## epsilon-gallium telluride
revPBE+D3 results
formation energy: -0.40 eV per atom
experimental value: GaTe (C2/m): formation enthalpy = -78.8 kJ/mol (298 K, calorimetry)

## HfWTe8 (P422), -1.5% biaxial strain in the (001) plane
PBE results
cell parameter a: 6.507 Å
cell parameter along the c axis: 7.036 Å
crystal density: 7.711 g/cc
avg. NN distance r$_{NN}$: 2.863 Å
shortest W nearest-neighbour distance: 2.853 Å
distance from tungsten to the furthest atom in its first coordination sphere: 2.853 Å

## AuBiO$_2$ (P4mm)
PBE results
lowest zone-center optical phonon frequency (negative if imaginary): -92.84 1/cm

## La$_2$Ag$_3$Au$_3$Al$_4$ (Amm2)
PBEsol results
remark: doubtful: it includes the strain energy of another functional's geometry
formation energy: -0.54 eV per atom

## CuPt-ordered GaAlAs$_2$
MACE-MPA-0 (machine-learned potential) results
lowest zone-center optical phonon frequency (negative if imaginary): 70.55 1/cm

## CuTlSe$_2$ (I$\bar{4}$2d), (001) plane strained biaxially by +1.5%
PBEsol results
cell parameter a: 5.929 Å
cell parameter along the c axis: 11.54 Å
crystal density: 6.972 g/cc
avg. NN distance r$_{NN}$: 2.476 Å
shortest Tl nearest-neighbour distance: 2.711 Å
distance from thallium to the furthest atom in its first coordination sphere: 2.711 Å
experimental value: unstrained CuTlSe2 (chalcopyrite, L.T., I-42d): a = 5.844, c = 11.65 Å (298 K), density = 7.11 g/cm³

## KNaFeF4 (I4mm), -2% uniaxial strain along [001]
PBEsol results
cell parameter a: 4.156 Å
cell parameter along the c axis: 11.85 Å
crystal density: 3.146 g/cc
avg. NN distance r$_{NN}$: 2.098 Å
shortest K nearest-neighbour distance: 2.392 Å
distance from potassium to the furthest atom in its first coordination sphere: 2.961 Å

## TiHf2TaSi4 (Pmmm)
PBE results
calculated energy gap: 0.00 eV